tetragonal Fr2AsOCl4F [I4mm, tetragonal] | r²SCAN (remark: doubtful: two programs disagree under PBEsol) | CBM effective mass: 0.88 m₀
trigonal Sr3S2Se [P-3m1, trigonal] | r²SCAN | CBM effective mass: 0.41 m₀